First-principles data

Compound; Space group; Method; Result; lab value
Zr2Sb; I4/mmm; PBEsol with spin–orbit coupling; "plasma energy 3.6 eV; root mean square Fermi speed 0.35 ×10⁶ m/s; coupling weighted logarithmic mean phonon energy 14 meV; coupling weighted root mean square phonon energy 18 meV; lambda times mean square phonon energy 180 meV²; phonon energy below which half of lambda lies 16 meV"; -
Nb5Ge3B; P63/mcm; r²SCAN; "plasma energy (a) 3.3 eV; plasma energy (c) 4.0 eV"; -
MgNb3S6; P6322; r²SCAN; "plasma energy 2.4 eV; root mean square Fermi speed 0.36 ×10⁶ m/s; states of both spins at Fermi level 0.34 per eV per atom; electron phonon coupling lambda 0.44; transport electron phonon coupling 0.44; phonon energy below which half of the transport coupling lies 19 meV"; -
tetragonal tungsten silicide; -; r²SCAN; "plasma energy 2.7 eV; root mean square Fermi speed 0.77 ×10⁶ m/s; states of both spins at Fermi level 0.06 per eV per atom; electron phonon coupling lambda 0.08; transport electron phonon coupling 0.07; phonon energy below which half of the transport coupling lies 32 meV"; plasma energy 1.7 eV (in the basal plane, optical)